DFT results

Crystal	Case	Functional	Largest Cl-Mo-N angle [degrees]
gaseous MoCl5(NiPr2)⁻	doublet, anion of: pentachloro(diisopropylamido)molybdenum	ωB97X-D3(BJ)	180